{"formula": "romarchite (tin monoxide)", "case": "hydrogen–hydrogen defect pair (H_i–H_i), charge 0, C4v symmetry, atom: one of the defect's two H, with 1 H as neighbours", "xc": "r²SCAN", "on-site IFC along the stiffest principal axis (rest of the lattice fixed) [eV/Å²]": 30.4, "self-force constant along the middle principal axis with the rest of the lattice frozen [eV/Å²]": 1.04, "on-site IFC (softest axis, other atoms fixed) [eV/Å²]": 1.00, "harmonic zero-point energy difference (H minus D) [meV]": 60}
{"formula": "carbon", "sg": "Fd-3m, No. 227", "case": "aluminum–carbon defect pair (Al_C–C_i), charge -2, Cs symmetry, atom: the defect's C, with 3 C as neighbours", "xc": "r²SCAN", "remark": "the defect has a further local mode, which wasn't calculated", "on-site IFC along the stiffest principal axis (rest of the lattice fixed) [eV/Å²]": 94.2, "self-force constant along the middle principal axis with the rest of the lattice frozen [eV/Å²]": 73.0, "on-site IFC (softest axis, other atoms fixed) [eV/Å²]": 14.8}
{"formula": "zinc-blende InP", "sg": "F-43m", "case": "C on P's site next to Si on In's site, charge 0, C3v symmetry, atom: the defect's C, with 1 Si and 3 In as neighbours", "xc": "r²SCAN", "remark": "further local modes may be missing", "on-site IFC along the stiffest principal axis (rest of the lattice fixed) [eV/Å²]": 16.0, "self-force constant along the middle principal axis with the rest of the lattice frozen [eV/Å²]": 9.25, "on-site IFC (softest axis, other atoms fixed) [eV/Å²]": 9.23}
{"formula": "4H-silicon carbide", "case": "silicon–silicon defect pair (Si_C–Si_C), 4H polytype, charge 0, Cs symmetry, atom: the defect's Si, with 4 Si as neighbours", "xc": "r²SCAN", "on-site IFC along the stiffest principal axis (rest of the lattice fixed) [eV/Å²]": 29.9, "self-force constant along the middle principal axis with the rest of the lattice frozen [eV/Å²]": 27.8, "on-site IFC (softest axis, other atoms fixed) [eV/Å²]": 24.2}
{"formula": "zinc blende Si0.5Ge0.5", "sg": "F-43m, No. 216", "case": "phosphorus–fluorine defect pair (P_Si–F_i), an ordered alloy, charge 0, Cs symmetry, atom: the defect's F, with 1 Si as neighbours", "xc": "r²SCAN", "on-site IFC along the stiffest principal axis (rest of the lattice fixed) [eV/Å²]": 7.09, "self-force constant along the middle principal axis with the rest of the lattice frozen [eV/Å²]": 4.50, "on-site IFC (softest axis, other atoms fixed) [eV/Å²]": 4.11}
{"formula": "wurtzite AlN", "sg": "P63mc", "case": "C on N's site next to Ca on Al's site, charge +4, C1 symmetry, atom: the defect's C, with 1 N and 2 Al as neighbours", "xc": "r²SCAN", "on-site IFC along the stiffest principal axis (rest of the lattice fixed) [eV/Å²]": 121.0, "self-force constant along the middle principal axis with the rest of the lattice frozen [eV/Å²]": 4.68, "on-site IFC (softest axis, other atoms fixed) [eV/Å²]": 4.30}
{"formula": "bixbyite indium oxide", "sg": "Ia-3, No. 206", "case": "magnesium–silicon defect pair (Mg_In–Si_In), charge 0, C1 symmetry, atom: the defect's Si, with 4 O as neighbours", "xc": "r²SCAN", "remark": "the structure may be metastable in r2SCAN; further local modes may be missing", "on-site IFC along the stiffest principal axis (rest of the lattice fixed) [eV/Å²]": 37.9, "self-force constant along the middle principal axis with the rest of the lattice frozen [eV/Å²]": 30.4, "on-site IFC (softest axis, other atoms fixed) [eV/Å²]": 28.1}
{"formula": "wurtzite GaN", "sg": "P63mc", "case": "B on Ga's site next to Sc on Ga's site, charge +1, Cs symmetry, atom: the defect's B, with 3 N as neighbours", "xc": "r²SCAN", "on-site IFC along the stiffest principal axis (rest of the lattice fixed) [eV/Å²]": 30.3, "self-force constant along the middle principal axis with the rest of the lattice frozen [eV/Å²]": 26.9, "on-site IFC (softest axis, other atoms fixed) [eV/Å²]": 16.2}
{"formula": "h-boron nitride", "case": "beryllium–nitrogen defect pair (Be_B–N_B), at the measured lattice, charge +1, Cs symmetry, atom: the defect's Be, with 3 N as neighbours", "xc": "r²SCAN", "on-site IFC along the stiffest principal axis (rest of the lattice fixed) [eV/Å²]": 41.4, "self-force constant along the middle principal axis with the rest of the lattice frozen [eV/Å²]": 29.5, "on-site IFC (softest axis, other atoms fixed) [eV/Å²]": 4.03}
{"formula": "monoclinic zirconia", "sg": "P2_1/c, No. 14", "case": "silicon–vacancy defect pair (Si_Zr–Va_Zr), charge -4, C1 symmetry, atom: the defect's Si, with 4 O and 1 Zr as neighbours", "xc": "r²SCAN", "on-site IFC along the stiffest principal axis (rest of the lattice fixed) [eV/Å²]": 59.9, "self-force constant along the middle principal axis with the rest of the lattice frozen [eV/Å²]": 46.6, "on-site IFC (softest axis, other atoms fixed) [eV/Å²]": 27.4}
{"formula": "diamond-cubic Ge", "sg": "Fd-3m", "case": "P on Ge's site next to P on Ge's site, at the measured lattice, charge 0, D3d symmetry, atom: the other of the defect's two P, with 3 Ge and 1 P as neighbours", "xc": "r²SCAN", "remark": "a nearby empty level may soften the modes too much; the cell may be too small; may depend on the cell's size and k-points", "on-site IFC along the stiffest principal axis (rest of the lattice fixed) [eV/Å²]": 11.5, "self-force constant along the middle principal axis with the rest of the lattice frozen [eV/Å²]": 11.4, "on-site IFC (softest axis, other atoms fixed) [eV/Å²]": 2.77}
{"formula": "aluminum arsenide", "case": "oxygen–silicon defect pair (O_As–Si_Al), charge 0, C3v symmetry, atom: the defect's O, with 3 Al as neighbours", "xc": "r²SCAN", "on-site IFC along the stiffest principal axis (rest of the lattice fixed) [eV/Å²]": 11.8, "self-force constant along the middle principal axis with the rest of the lattice frozen [eV/Å²]": 11.8, "on-site IFC (softest axis, other atoms fixed) [eV/Å²]": 5.65}
{"formula": "HfZrO4", "sg": "Pc", "case": "C on O's site next to La on Hf's site, polar orthorhombic phase, Hf and Zr in alternate (001) planes, charge +1, at a 4-fold site of O, C1 symmetry, atom: the defect's C, with 2 O, 2 Zr, 1 Hf and 1 La as neighbours", "xc": "r²SCAN", "on-site IFC along the stiffest principal axis (rest of the lattice fixed) [eV/Å²]": 26.9, "self-force constant along the middle principal axis with the rest of the lattice frozen [eV/Å²]": 19.1, "on-site IFC (softest axis, other atoms fixed) [eV/Å²]": 13.3}
{"formula": "CuAu-type In0.5Ga0.5As", "case": "beryllium–hydrogen defect pair (Be_Ga–H_i), In and Ga in alternate (001) planes (the real alloy is mostly random), charge 0, Cs symmetry, atom: the defect's Be, with 1 H and 3 As as neighbours", "xc": "r²SCAN", "remark": "the cell may be too small", "on-site IFC along the stiffest principal axis (rest of the lattice fixed) [eV/Å²]": 8.43, "self-force constant along the middle principal axis with the rest of the lattice frozen [eV/Å²]": 7.82, "on-site IFC (softest axis, other atoms fixed) [eV/Å²]": 2.39}